First-principles data

formula & space group & case & functional & remark & result \\
\hline
clean (-111) face of ZrO2 in the monoclinic phase & - & surface Zr atom (bonded to 6 O, and to Cl of the adsorbate; 1.3 Å below the adsorbate-free surface's top heavy atom; one of 4 alike) beside reacted SiMeCl3 (split into CH3Cl2Si (on O and Zr) and Cl (on Zr)), surface coverage 0.75 nm⁻² & r2SCAN ΔSCF on r2SCAN+rVV10 geometries & its lab check passed, but had no case like this; its calibration, in a metal, may not carry over; other products may be lower; less sure for a transition metal in a compound & Zr 3d5/2 core-level binding energy (CLBE, from the surface's pre-adsorption vacuum level, aligned to one measured peak) 186.81 eV \\
Ge-Ge bond cleavage in Ge(OH)2F-GeH3 (a cluster model of germanium) by OH⁻ in aqueous solution & - & microsolvated by 3 extra waters, 1 mol/L etchant, associative route & PBE0-D3(BJ)/SMD//B3LYP-D4 & this method missed its lab check; ωB97M-V's barriers for Ge and SiGe are far above those from measured etch rates & Gibbs free energy barrier at 25 °C (largest rise from the reactants or any preceding minimum) 84.4 kJ/mol; log10 of the pseudo-first-order Eyring rate constant per bond in s⁻¹ at 25 °C and 1 mol/L etchant -2.0 \\
Si(100)-(2×1), with one H on each dimer atom & - & etch step (*Si)2(*SiH)Si• + Br2(g) → (*Si)2(*SiH)SiBr + Br(g) (the dangling bond taking Br from Br2), 1.18 nm² cell & RPBE//r2SCAN+rVV10 & not checked against measurements; without the halogen atom's spin-orbit coupling & ΣE(isolated products) − ΣE(isolated reactants) -1.14 eV; energy change on forming the adsorbed products from the separated reactants -1.38 eV \\
amorphous SiO2 (1.4 free OH nm⁻²) & - & one impact of a neutral 50 eV Ar atom, incidence angle 75° to the normal, impact parameters 1.09 Å (O, 0.7 Å below the top) and 0.87 Å (Si, 1.7 Å below the top), 0 K, depth zero at the highest host atom, positive inward, negative outward & r2SCAN molecular dynamics & one trajectory, not a mean; a learned potential made the glass & nearest-neighbor distance of the projectile at t = 0.8 fs 3.39 angstrom; nearest-neighbor distance of the projectile at t = 5 fs 3.22 angstrom; nearest-neighbor distance of the projectile at t = 9.2 fs 3.10 angstrom; nearest-neighbor distance of the projectile at t = 13.4 fs 3.12 angstrom; nearest-neighbor distance of the projectile at t = 17.6 fs 3.26 angstrom; nearest-neighbor distance of the projectile at t = 21.7 fs 3.42 angstrom \\
HfO2 & Pca21 & C on O's site next to Mg on Hf's site, charge +1, spin 1/2, on the O site with 3 Hf at a mean 2.10 Å, about C1 symmetry, nucleus: O with 1 C at 1.41 Å, 2 Hf at 2.16 to 2.32 Å and 1 Mg at 2.34 Å, 1.41 Å from the atom with the most spin & r2SCAN on HSE06 geometries & the electron may be partly the host's own & ¹⁷O quadrupolar coupling constant C_Q -7.73 MHz; Voronoi spin population of the atom 0.080 electrons \\
CH3CHI(ads) on (CH3)3CN-precovered Mo(110) with a (CH3)3CN areal density of 2.9 × 10^14 cm⁻² & - & in-plane cell area 1.75 nm² & RPBE//rev-vdW-DF2 & the same calculation in rev-vdW-DF2 missed its lab check on clean surfaces & reaction energy to form it from the gases CH4, HI and H2 3.96 eV \\
one Sc atom filling a single Cu vacancy 3.5 Å beneath the Al-terminated (001) facet of CuAl2 (θ) & - & structural relaxation displaces scandium from the site & rev-vdW-DF2 & this method missed its lab check on pure metals; in this small cell a structure with slid planes lies lower & substitution energy of Sc for Cu relative to bulk Sc and bulk Cu 1.30 eV \\
Pb2ZrTiO6 & R3m & Be on Zr's site & r2SCAN with HSE06 band edges & a further charge may be stable & most positive thermodynamically stable charge state 0.00 e; lowest charge state that is stable -2 e \\
adsorbate-free Rh(111) surface & - & ordered monolayer of the sulfonic acid C18H38O3S (R-SO3H → RSO3* + ½ H2, R = octadecyl), surface density 4.02 molecules per nm², 1 in each cell & rev-vdW-DF2 & this kind of calculation missed its lab check; such changes were mostly too negative & ΔΦ -2.67 eV \\
non-crystalline In–Ga–Zn oxide with [In]:[Ga]:[Zn] = 3:2:1 & - & O atom (bonded to 1 In and 2 Ga at 1.84 to 2.08 Å), pristine, quenched model 3 & r2SCAN with semicore states & such values missed their lab check; a learned potential made the glass & oxygen-17 quadrupolar coupling C_Q 4.07 MHz \\
alpha-Al2O3 & R-3c & C on O's site next to Mg on Al's site, in its lowest form at each charge & HSE06 hybrid DFT & the supercell may bias an open shell's anisotropy; not checked against measurements & change in defect formation energy at -1.5% volumetric strain under hydrostatic deformation, charge state 0 228 meV; change in defect formation energy at +1.5% volumetric strain under hydrostatic deformation, charge state 0 -228 meV; strain-induced shift in formation energy under +2% in-plane biaxial strain on (001), charge state q = 0 -599 meV; change in defect formation energy at -1% strain under uniaxial stress along [100] for charge state 0, most favorable orientation 71 meV; change in defect formation energy at +1% strain under uniaxial stress along [100] for charge state 0, most favorable orientation -150 meV \\
perovskite BaZrO3 with 1 In for Zr and 1 interstitial H in 8 formula units & - & lowest arrangement found, stress-free, space group Pm, pseudocubic axes a ≤ b ≤ c & DFT-LDA & the same calculation in r2SCAN+rVV10 missed its lab check & frequency of the a-polarised soft phonon 114 cm-1; wavenumber of the soft transverse optical phonon polarised along b 107 cm-1; frequency of the soft mode polarized along c 132 cm-1; ratio of the soft-mode dielectric strength to the ionic permittivity along a 0.24; soft-mode fraction of the ionic dielectric constant along b 0.25; c-axis soft-mode contribution normalized to the c-axis ionic dielectric constant 0.14 \\
V_O + N near the interface of m-HfO2(001) on amorphous SiO2 & - & a-SiO2 side of interface 1, d = 0.6 Å & HISS & one site in one model; includes a wider rearrangement of the stack; its depth differs with its charge; the same calculation in HSE06 missed its lab check & thermodynamic transition level ε(+3/+2) referenced to the valence band maximum of monoclinic HfO2 1.66 eV \\
adsorbate-free Ir(111) surface & - & ordered monolayer of the alcohol C12H26O (R-OH → RO* + ½ H2, R = dodecyl), surface density 3.93 molecules per nm², 1 in each cell & optB88-vdW on rev-vdW-DF2 geometries & this kind of calculation missed its lab check; such changes were mostly too negative; noisy by about 0.05 eV & ΔΦ -1.23 eV \\
gas-phase dissociation P(NEtMe)2(OH) → P(NEtMe)2 + OH & - & - & PBE0-D3(BJ)//ωB97X-D3(BJ) & not checked against measurements & bond strength (BDE, 0 K) 3.99 eV \\
antiparallel bilayer of WGe2N4 in AbBcBbA AcCbCcA stacking & - & atomic planes listed from the bottom, A/B/C for anions and a/b/c for cations & DFT-LDA & not checked against measurements & energy of this stacking minus that of AbBcBbA BaAcAaB stacking 77.38 meV per unit cell; distance from the top atomic plane of the lower layer to the bottom atomic plane of the upper layer 3.557 angstrom \\
AlAs(110) surface without adsorbates & - & reaction Ga(C2H5)3(g) → Ga(C2H5)2* + C2H5* (dissociative adsorption; Ga(C2H5)2 goes to the As atom and C2H5 to the Al atom) at two bonded surface atoms (bare Al and bare As), A = 1.36 nm² per surface cell & rev-vdW-DF2//r2SCAN+rVV10 & r2SCAN+rVV10 missed its lab check on barriers; a lower path may exist & E_a from the adsorbed state 0.21 eV; relative energy of the transition state (zero = separated reactants) -1.13 eV; backward reaction barrier 0.57 eV; maximum uphill energy along the reaction pathway, from any state to any later one 0.21 eV \\
Si0.5Ge0.5(100)(2×1) surface with one chlorine atom bonded to each end of every dimer & - & C atom (in C4H10AlO; bonded to 3 H and Al) of reacted AlMe2(OiPr) (split into C4H10AlClO (with Cl from the slab, with no bond to the surface) and CH3 (on Ge)), surface coverage 0.82 nm⁻² & r2SCAN ΔSCF on r2SCAN+rVV10 geometries & its lab check passed, but had no case like this; one random arrangement of the alloy; other products may be lower & C 1s core-level binding energy (CLBE, from the surface's pre-adsorption vacuum level, aligned to one measured peak) 289.09 eV \\
gallium monoarsenide (GaAs) & - & B–vacancy defect pair (B_Ga–V_As), M_tot = 0 μ_B at q = +1, M_tot = 1 μ_B at q = 0, metastable state at q = 0 & DD-r2SCAN & - & total mass-weighted distortion ΔQ (+1/0) 1.56 amu^½ Å; maximum displacement of any atom between the q = +1 and q = 0 geometries 0.19 angstrom \\
atomistic model 2 of the all-amorphous SiO2-on-InGaZnO4 stack & - & Ga atom (bonded to 5 O at 1.79 to 2.16 Å; 2.7 Å from the defect's centre; 4.7 Å into the amorphous InGaZnO4 from the interface) at an O vacancy with added N (charge +5; 2.8 Å into the amorphous InGaZnO4 from the interface) in a stack & r2SCAN ΔSCF on HSE06 geometries & atoms' shifts narrowly missed their lab check; one small model of the interface; includes a wider rearrangement of the stack; an unsure alignment; atoms move off their sites; the defect has rebonded away from its first site & Ga 2p binding energy shift relative to the average inside the defect-free amorphous InGaZnO4 0.97 eV \\
the gas-phase ligand exchange Co(CH2CHCH2)(CO)3 + TiCl4 → CoCl(CO)3 + Ti(CH2CHCH2)Cl3 & - & - & transition-state theory with Eckart tunneling on ωB97M-V//ωB97X-D3(BJ) & not checked against measurements; needs a change of spin, so may be far slower; another path, which needs no crossing of spins, may set the rate & log10 of the reactive fraction of collisions (spin-triplet route, 100 °C, infinite-pressure limit) -15.3; log10 of the reactive fraction of collisions (spin-triplet route, 200 °C, infinite-pressure limit) -12.8; log10 of the reactive fraction of collisions (spin-triplet route, 300 °C, infinite-pressure limit) -11.2; log10 of the reactive fraction of collisions (spin-triplet route, 400 °C, infinite-pressure limit) -10.1 \\
amorphous form of HfF4 & - & ligand transfer F* + TiCl4 → Cl* + TiFCl3, which hands Cl to a top Hf atom (originally bonded to 6 F), surface area of 1.39 nm² per cell & HSE06-D3(BJ)//r2SCAN+rVV10 & not checked against measurements; one site of one small amorphous model & adsorption energy before reaction (negative if bound) -0.87 eV; energy change of reaction, separated reactants to products after desorption -0.04 eV; energy of the adsorbed product state with respect to the separated reactants -0.83 eV; energy of the desorbed gaseous product relative to its adsorbed state 0.79 eV \\
cobalt metal (Co) & Fm-3m & stretched along [100], otherwise unconstrained & DFT (PBEsol) & past the first instability in PBEsol & stored elastic energy at 15% elongation 135.4 meV/atom; stored elastic energy at 17.5% elongation 181.5 meV/atom; stored elastic energy at 20% elongation 231.9 meV/atom; stored elastic energy at 22.5% elongation 285.8 meV/atom; stored elastic energy at 25% elongation 342.4 meV/atom; stored elastic energy at 27.5% elongation 400.0 meV/atom \\
amorphous In-Ga oxide (In:Ga = 2:1) & - & O atom (neighbours In at 2.12 Å (which has 6 O), In at 2.15 Å (3 O), In at 2.19 Å (6 O); 3.67 Å from the defect) at an O vacancy (charge 0; the missing O was bonded to 4 In; nearest metals In at 1.8 Å, In at 2.1 Å, In at 2.3 Å, In at 2.7 Å and Ga at 3.7 Å) & r2SCAN ΔSCF & not checked against measurements; a learned potential made the glass & oxygen 1s core-level binding energy minus its mean value in the film without defects -0.38 eV \\
BAs & F-43m & in biaxial tension in (111), equal strains in the plane, free along its normal & r2SCAN meta-GGA & - & stiffness of the softest long-wavelength acoustic mode at 16% biaxial strain 35.1 GPa \\
bare Cu(111) slab & - & adsorbed product of the step MoO2Cl2 → MoOCl2* + O*, surface coverage 1.14 nm⁻² & r2SCAN on r2SCAN+rVV10 geometries & not fully relaxed in its magnetic state; the product may have lower forms & adsorbate-modified work function 5.09 eV \\
ordered Hf0.5Zr0.5O2 & Pc & La-for-Hf substitution (La_Hf), total magnetic moment 3 μB for q = +2 and 2 μB for q = +1 & HSE06 hybrid DFT & the same atoms are lower as another defect; the spin is unsure & total mass-weighted distortion ΔQ (+2/+1) 3.02 amu^½ Å; maximum displacement of any atom between the q = +2 and q = +1 geometries 0.15 angstrom \\
gallium monophosphide (GaP) & F-43m & Si dopant on the Ga sublattice at the P-core Lomer dislocation (pure edge), Burgers vector 1/2⟨110⟩, line along ⟨110⟩, glide plane (001), core structure: 5/7 ring, one defect per 15.4 Å of line & dielectric-dependent r2SCAN hybrid on r2SCAN geometries & the same calculation in r2SCAN missed its lab check in Si; includes the potential of a charged line, which depends on the cell; the crystal between the cell's cores is strongly sheared & defect–dislocation binding energy for q = +1, positive for attraction 0.28 eV \\
reaction Si3H8* → SiH3SiH2SiH2* + H* on Si-terminated C54-TiSi2(111) precovered with 3.9 (Cp) per nm² & - & in-plane cell area 1.82 nm² & harmonic transition-state theory on rev-vdW-DF2 & this method missed its lab check on clean surfaces' barriers; it may split as it lands; the layer has a lower arrangement that the search missed; the barrier may be too high, as the path starts above the reactants' lowest state; the barrier may be too low, as DFT didn't follow the whole path & 200 °C forward rate constant, log10(k/s⁻¹) -5.7; 300 °C forward rate constant, log10(k/s⁻¹) -2.7; 400 °C forward rate constant, log10(k/s⁻¹) -0.5 \\
zircon (ZrSiO4) & - & La–vacancy defect pair (La_Zr–V_O), charge -2, spin 1/2, about Cs symmetry, nucleus: Zr with 7 O at 2.13 to 2.32 Å, with the most spin & DD-PBE0 on HSE06 geometries & - & Voronoi spin population of the atom 0.527 electrons \\
indium gallium oxide (amorphous, 1 In per 1 Ga) & - & In atom (bonded to 6 O; 3.10 Å from the defect) at an O vacancy holding two H (charge 0; as two H on metals; the missing O was bonded to 2 In and 1 Ga; nearest metals Ga at 1.7 Å, In at 2.2 Å, In at 2.2 Å, In at 3.6 Å and Ga at 3.7 Å) & r2SCAN meta-GGA & such values missed their lab check, which had only other elements; a learned potential made the glass & quadrupole coupling constant C_Q of ¹¹⁵In 204 MHz; quadrupolar asymmetry 0.61 \\
a Ge dangling bond (backed by three Ge) with added OH near the interface of HfO2 on Ge(001) & - & 0.4 Å into the Ge from interface 1, the upper (001) face of Ge against HfO2 & HISS & one site in one model; the site was built around H, so may be tight; a lower structure may be missing; the passivant also bonds to other atoms; includes a wider rearrangement of the stack; not checked against measurements & E_b (positive if bound) relative to an isolated OH radical at fixed charge 0 3.40 eV; binding energy of OH (positive for bound) referenced to the free OH radical, E_F at the valence-band maximum of Ge 3.40 eV; ΔE_b (positive if bound) vs. free •OH, E_F = (E_VBM + E_CBM)/2 of Ge 3.29 eV; E_b relative to an isolated OH radical (positive if bound), E_F at the conduction-band minimum of Ge 2.82 eV \\